Formula, Space group, Case, Functional, Result
monoclinic C6 Pb1 Si3, #8, pressurized to 10 GPa, PBEsol, lowest optical phonon at the zone centre (negative if imaginary) 99.27 cm⁻¹
tetragonal Mo1 V5, #123, -, r2SCAN, lowest optical phonon at the zone centre (negative if imaginary) -40.45 cm⁻¹
trigonal Cd1 Mg1 S1 Se1, #156, under biaxial strain of -0.5% in the (0001) plane, PBEsol, lowest optical phonon at the zone centre (negative if imaginary) 55.47 cm⁻¹; mean lattice thermal conductivity at 300 K 7.882 W/(m K); lattice thermal conductivity across the c axis at 300 K 8.756 W/(m K); lattice thermal conductivity along the c axis at 300 K 6.134 W/(m K); mean lattice thermal conductivity at 300 K with a single isotope of each element 8.107 W/(m K)
tetragonal Mg2 Ru2 Y1, #139, -, HSE06, lowest optical phonon at the zone centre (negative if imaginary) 72.05 cm⁻¹